DFT results

With r2SCAN meta-GGA, we obtain for an O atom (bonded to 3 In and 1 Zn; 3.64 Å from the defect) at an O vacancy with one H 2.8 Å away (charge -1; as H on metal; the missing O was bonded to 2 Ga and 2 Zn; the metals nearest to the vacant site are Ga at 1.5 Å, Ga at 1.6 Å, Zn at 2.5 Å, Zn at 2.8 Å and Ga at 3.6 Å) in amorphous InGaZnO4 of low density (5.24 g/cm³) (remark: not checked against measurements; a learned potential made the glass; metals trap two of the electrons, and in HSE06 such forms are almost never as stable as charge +1; without the cell's charged background, about 0.2 eV higher per unit of positive charge; with the core hole its sign may differ) an initial-state O 1s core-level shift (CLS) from the mean O binding energy in the defect-free film of 0.16 eV and an initial-state O 1s core-level shift (CLS) from the same atom's binding energy in the pristine structure of -0.07 eV. Calculations on an O atom (bonded to 1 In, 1 Ga and 2 Zn; 3.08 Å from the defect) at an O vacancy with one H 3.7 Å away (charge -1; as H on metal; the missing O was bonded to 4 In; the metals nearest to the vacant site are Ga at 1.7 Å, In at 1.7 Å, In at 1.8 Å, In at 3.2 Å and Zn at 3.6 Å) in a-In–Ga–Zn–O with cation ratio In:Ga:Zn = 4:1:1 with r2SCAN meta-GGA (remark: not checked against measurements; a learned potential made the glass; it may ionize in a larger cell; metals trap two of the electrons, and in HSE06 such forms are almost never as stable as charge +1; without the cell's charged background, about 0.2 eV higher per unit of positive charge; with the core hole its sign may differ) yield an initial-state O 1s core-level shift (CLS) from the mean O binding energy in the defect-free film of 0.04 eV and an initial-state O 1s core-level shift (CLS) from the same atom's binding energy in the pristine structure of 0.08 eV.